Calculated properties

CsRbInBr5 (Pmmm, #47) by r2SCAN meta-GGA (remark: doubtful: the cell and its end members may not have kept one structure) => enthalpy of mixing ΔH_mix from the P4/mmm end members Cs2InBr5 and Rb2InBr5 0.175 meV per atom